{"compound": "BaCaCu4O4", "space_group": "I-4m2", "method": "TPSS", "remark": "doubtful: it includes the strain energy of another functional's geometry", "CaCu2O2–BaCu2O2 mixing energy (I41/amd endmembers as reference) [meV per atom]": 25.80}